compound, system, theory, nearest-neighbor distance from the molecule's H to surface Co [Å], Bader net charge of the adsorbate [e]
"Co native oxide surface model: wurtzite CoO(0001), 5.7 OH/nm², all bridging", "bis(cyclopentadienyl)dimethylhafnium adsorbed, simulation cell cross-section 1.40 nm²", r2SCAN+rVV10, 2.51, 0.00